Crystal  System  Theory  Remark  Cl 2p3/2 core ionization energy (relative to the vacuum level of the surface with no adsorbate, calibrated using one experimental peak) [eV]
F/a-HfO2 at 6.7 F atoms nm⁻²  Cl atom (bonded to Ti; Cl-Ti 2.20 Å) of intact adsorbed TiCl4, surface coverage 0.84 nm⁻²  r2SCAN ΔSCF on r2SCAN+rVV10 geometries  its lab check passed, but had no case like this; one small patch, and a learned potential made the glass; the surface is metastable, as it has a lower form; a bond of the surface opens  203.69